{"formula": "H2MnO2", "case": "isolated sheet", "xc": "DFT (PBEsol)", "work function Φ [eV]": 1.9}
{"formula": "Bi2Br3Cl3", "case": "isolated sheet", "xc": "r2SCAN meta-GGA", "mean distance to the closest neighbouring atom [Å]": 2.781, "out-of-plane distance between the outermost atoms [Å]": 3.405, "length of lattice vector a [Å]": 7.132, "unit-cell edge length b [Å]": 12.38, "average nearest-neighbor distance around Br (CN = 2) [Å]": 2.878, "average nearest-neighbor distance around Cl (CN = 2) [Å]": 2.741}
{"formula": "CuPt-ordered In2AsSb", "case": "Si atom occupying a Sb lattice site, 1 in every 7 substituted", "xc": "PET-OMat-S (machine-learned potential)", "substitution energy E_sub [eV]": 0.9}
{"formula": "PdRb2C2 (11-20)", "sg": "P-3m1", "case": "slab thickness = 8.0 Å", "xc": "DFT (PBE)", "electron affinity (EA) [eV]": 1.9}
{"formula": "Mn3Sn", "case": "(0001) film, about 8 Å thick, with Ti for the outermost Mn", "xc": "DFT (PBEsol)", "mean distance to the closest neighbouring atom [Å]": 2.527, "out-of-plane distance between the outermost atoms [Å]": 7.913, "shortest interatomic distance between a substituted site and the remainder of the film [Å]": 2.463}
{"formula": "FeCl3 (iron(III) chloride)", "case": "isolated sheet", "xc": "DFT (PBEsol)", "remark": "not the ground state", "ionization potential [eV]": 7.2}
{"formula": "Ga2InAu2", "sg": "P6_3/mmc", "case": "neutral B in an interstitial position, 30-atom host supercell, chemical potentials taken from the elemental phases", "xc": "DFT (PBEsol)", "energy of formation [eV]": 2.4}
{"formula": "B2 CoFe", "sg": "Pm-3m", "case": "neutral Fe vacancy, 32-atom cell", "xc": "DFT (PBEsol)", "density of states N(E) averaged over approximately E_F ± 0.4 eV [states/eV per atom]": 0.633, "spin polarization ratio near the Fermi energy [%]": -49.21, "total spin magnetic moment of the cell [μB]": 68.94, "max. atomic spin moment m_s [μB]": 2.779}